Simulation summary

Ti4CoIr3 in No. 65 / PBEsol / atomic volume 14.2 Å³ per atom
filled skutterudite BaPt4Ge12, copper at the platinum position (CuPt), 1/8 substitution / HSE06 / substitutional energy 1.94 eV
Ag7Al in No. 2, neutral interstitial nitrogen (N(i)), 24 atoms per supercell / PBEsol / density of states within about 0.4 eV of the Fermi energy 0.270 states/eV per atom
La2CoSi(11-20) surface in No. 160, slab thickness = 6.1 Å / LDA / density of states within about 0.2 eV of the Fermi energy 1.138 states/eV per atom
Hf4C3(10-11) surface in No. 166, slab thickness = 5.6 Å / PBEsol / E_vac − EF 4.35 eV
MnGaAl2 in I4/mmm, (100) surface, 7.5 Å film / PET-OMat-S (machine-learned potential) / surface formation energy 1.29 J m-2
CuAg3Nb4O12 in P1 / r2SCAN / effective mass of electrons 0.68 mₑ
HfZrNb4Mo2B8 in P2/m / PBEsol / density of states within about 0.4 eV of the Fermi energy 0.258 states/eV per atom / ΔE_mix vs. R-3m ZrNb2MoB4 and R-3m HfNb2MoB4 0.180 meV per atom
Au4CuGa2(010) surface in No. 55, slab thickness = 12.0 Å / r2SCAN / surface formation energy 0.99 J m-2
SrLaRh2N2 in No. 115, phosphorus at the nitrogen position (PN), 1/8 substitution / PBEsol / substitutional energy 1.31 eV
FeIr2Rh, (100) film, about 8 Å thick ({110} on the underlying tetragonal axes), with Ru for the outermost Fe / r2SCAN (remark: doubtful) / total magnetic moment per atom 0.32 μB/atom
PoI4 in No. 2, sulfur at the iodine position (SI) (2-fold site), 1/24 substitution / HSE06+D3(BJ) / theoretical HOMO-LUMO energy gap ΔEHL 1.345 eV / cell spin magnetic moment 1 μ_B / highest spin magnetic moment among all atomic sites 0.428 μ_B
AgCu2Al2 in P4/mbm / PET-MAD-S 1.6 (machine-learned potential) / ΔEf -0.09 eV per atom
chalcopyrite ZnGeAs2, tantalum at the zinc position (TaZn), 1/8 substitution / mTASK (remark: doubtful: the moment doesn't fit the electron count, so bands are partly filled on this k-mesh) / cell spin magnetic moment 1.684 μ_B / highest spin magnetic moment among all atomic sites 1.082 μ_B
CuBi, indium at the bismuth position (InBi) (11-fold site) in a sheet, 1/16 substitution / PBEsol (remark: doubtful) / E_vac − EF 3.84 eV
ZrPdSi(10-10) surface in No. 189, slab thickness = 17.1 Å / r2SCAN / density of states within about 0.2 eV of the Fermi energy 0.492 states/eV per atom
HfFeGe in No. 129, neutral hafnium interstitial (Hf(i)), 24 atoms per supercell / r2SCAN / displacement d_max of the most displaced host atom 0.310 Å
PdAg3(100) surface in No. 59, slab thickness = 4.7 Å / r2SCAN+SOC / surface formation energy 1.06 J m-2
SnGe6Si in No. 8 / optB88-vdW / density of states within about 0.4 eV of the Fermi energy 0.051 states/eV per atom
Zr5Zn in P4/mmm / LDA / ΔEf -0.09 eV per atom
teepleite (Na2H4BO4Cl) / G0W0+BSE / Eb^exc of the direct-exciton ground state 1.231 eV / real part of the complex refractive index at 589 nm with excitonic effects 1.550; vs experimental value: refractive index = 1.519 (teepleite, at 589 nm, in the basal plane)
Te2O3F2 in No. 2, selenium at the oxygen position (SeO) (site 3 of 3), 1/12 substitution / HSE06+D3 / theoretical largest gap near EF 3.778 eV / theoretical HOMO-LUMO energy gap ΔEHL 3.778 eV
InGa6As4Sb3 in No. 1, neutral vacant arsenic site (VAs) (site 1 of 4), relative to the pure elements, supercell of 28 atoms / PBEsol (remark: doubtful) / defect formation energy 2.72 eV
Ge5Si2 in No. 8, boron at the silicon position (BSi) (site 3 of 4), 1/12 substitution / r2SCAN+SOC (remark: doubtful: it includes the strain energy of another functional's geometry) / substitutional energy 0.97 eV